First-principles data

According to TASK, a Si dangling bond (backed by two Si and one O) with As in place of the Si near the interface of HfO2/SiO2 on Si(001) (0.6 Å into the Si from interface 1, the upper (001) face of Si against SiO2) (remark: one site in one model; shallow levels aren't counted) has a stable charge with the Fermi level at the VBM of Si of 0.00 e and a stable charge with the Fermi level at the CBM of Si of -2 e.

According to HSE06, a Si dangling bond (backed by three Si, a centre of the Pb family) with B in place of the Si near the interface of structural model 3 of the Si(001)/SiO$_{2}$ interface (0.9 Å into the Si from interface 1) (remark: one site in one model; shallow levels aren't counted) has a stable charge with the Fermi level at the VBM of Si of 0.00 e and a stable charge with the Fermi level at the CBM of Si of -1 e.

At the HISS level, vacant N site near the junction of Si$_{3}$N$_{4}$ with the (001) surface of Si (0.3 Å into the amorphous Si3N4 from interface 1, at a site bonded to 3 Si) (remark: one site in one model; shallow levels aren't counted; a nearby site is lower; a lower state of another sort isn't counted; the carrier is trapped on other atoms nearby; the defect moves or rebonds away from this site) shows a stable charge with the Fermi level at the VBM of Si of 1 e and a stable charge with the Fermi level at the CBM of Si of -1 e.